According to DD-PBE0 on HSE06 geometries, the nitrogen-nitrogen pair (N_O–N_O) in ZrHfO₄ (Pc) (polar orthorhombic phase, Hf and Zr in alternate (001) planes, charge -1, spin 1/2, on the O site with 2 Hf and 1 Zr at a mean 2.11 Å and the O site with 2 Hf and 2 Zr at a mean 2.19 Å, about C1 symmetry, nucleus: O with 2 Zr at 2.02 to 2.22 Å and 1 Hf at 2.11 Å, 2.86 Å from the atom with the most spin) (remark: this charge is never the stable one) has an a_iso(¹⁷O) of -9.13 MHz, an anisotropic part b of the ¹⁷O hyperfine interaction (A∥ = a_iso + 2b) of -3.77 MHz and a N↑ − N↓ in the atom's Voronoi cell of 0.021 electrons. According to r2SCAN+rVV10, the band of the symmetric C-H stretch of CH3 bonded to Si (one mode per cell) at the reacting site after the step SiH3CH3(g) → SiH2CH3* + H* (at the two atoms of one dimer (bare Si and bare Si)) on clean Si0.5Ge0.5(001)-2×1 (2.5 nm² cell) (remark: not checked against measurements; the product may have lower forms) has an IR intensity per cell with the field normal to the surface of 0.1 km/mol. At the HSE06 on r2SCAN geometries level, an O atom (bonded to 1 In and 2 Ga at 1.83 to 2.09 Å) in amorphous In-Ga-O with In:Ga = 1:2 (undefected host, quenched structure no. 4) (remark: such values missed their lab check; a learned potential made the glass) shows a C_Q(¹⁷O) of 5.00 MHz. According to r2SCAN, an O atom (bonded to 2 Ga and 1 Zn; 2.82 Å from the defect) at an O vacancy (charge 0; the missing O was bonded to 1 Ga and 3 Zn; nearest metals Ga at 1.4 Å, Zn at 1.6 Å, Zn at 2.2 Å, Zn at 2.3 Å and Zn at 3.2 Å) in amorphous Ga-Zn-O with Ga:Zn = 1:2 (remark: such values missed their lab check; a learned potential made the glass) has a C_Q(¹⁷O) of 4.60 MHz and an asymmetry parameter of the nuclear quadrupole interaction of 0.55. According to r2SCAN+rVV10//rev-vdW-DF2, Al(CH3CH(CH2)CH3)2 adsorbed on Al/Cu-terminated η2-CuAl(001) (axes b < c < a) (remark: the same calculation in rev-vdW-DF2 missed its lab check) has a formation energy relative to Al(s), CH₄(g) and H₂(g) of 4.61 eV. According to rev-vdW-DF2, the reaction Ru(tmm)(CO)3* → Ru(CH2C(CH)CH2)(CO)3* + H* on Al-terminated RuAl(100) precovered with 5.0 C2H5 per nm² (1.61 nm² cell, tmm: trimethylenemethane) (remark: this method missed its lab check on clean surfaces' barriers; it binds differently on the clean surface) has a change in transition-state energy from the clean surface, with both energies relative to the gas of 2.38 eV. According to ωB97M-V//r2SCAN+rVV10, BF₃ adsorbed at the bare (001) face of monoclinic HfO₂ (coverage 0.95 per nm², reacted: split into BF2 (on Hf and O) and F (on Hf), 1 B-F bond opened) (remark: not checked against measurements; the surface is metastable, as it has a lower form; other products may be lower) has a reactive adsorption energy E_ads vs. gas-phase adsorbate (more negative = stronger binding) of -4.41 eV. According to HSE06 on r2SCAN geometries, Ni on Si's site at the C core of the Lomer edge dislocation in SiC (F4̄3m) (Burgers vector 1/2⟨110⟩, line along ⟨110⟩, glide plane (001), core structure: 5/7 ring, one defect per 12.3 Å of line) (remark: not checked against measurements; the crystal between the cell's cores is strongly sheared) has a thermodynamically stable defect charge state at the core, midgap Fermi level of -1 e, a lowest-formation-energy charge state in the bulk crystal, EF at midgap of -1 e, a (+1/-1) transition level above the bulk valence band maximum for the defect at the dislocation core of 1.03 eV, a (-1/-2) transition level above the bulk valence band maximum for the defect at the dislocation core of 1.47 eV, an ε(+2/+1) − E_VBM in the bulk of 0.06 eV and an ε(+1/0) − E_VBM in the bulk of 0.50 eV. At the r2SCAN level, an In atom (bonded to 5 O at 2.05 to 2.24 Å) in amorphous In-Zn-O with In:Zn = 1:3 (undefected host, quenched structure no. 6) (remark: such values missed their lab check, which had only other elements; a learned potential made the glass; the sign means little, as η is near 1) shows a ¹¹⁵In quadrupole coupling C_Q (eQV_zz/h) of 119 MHz and an asymmetry parameter of the nuclear quadrupole interaction of 0.92. At the ωB97M-V//r2SCAN+rVV10 level, the reaction O-Mn(EtCp)* + NH3 → O-Mn(NH2)* + EtCpH (co-reactant's ligand exchange; following O-H* + Mn(EtCp)2 → O-Mn(EtCp)* + EtCpH; the grafted Mn is bonded to one O and one OH of the surface) on α-cristobalite SiO₂(101) surface with a single-silanol density of 4.9 nm⁻² (cell cross-section 1.63 nm² parallel to the surface) (remark: r2SCAN+rVV10 missed its lab check on barriers; a lower path may exist) shows a barrier height referenced to the adsorbed state of 1.65 eV and a transition state energy with respect to the isolated reactants of 0.67 eV. According to r2SCAN+rVV10, a single Al adatom on Al(111) with Ga in a quarter of its top layer (remark: this method missed its lab check on metal adatoms; the added element's arrangement is assumed) has an Eb of the adatom relative to the free atom (negative = bound) of -2.874 eV. According to optB88-vdW//rev-vdW-DF2, the elementary step CHCHCH* → C₂H₂* + CH* on CoSi₂(110) with mixed Co/Si termination (remark: the same calculation in rev-vdW-DF2 missed its lab check; the barrier may be too low, as DFT didn't follow the whole path; a much lower path may exist) has an activation barrier relative to the adsorbed reactant of 2.20 eV.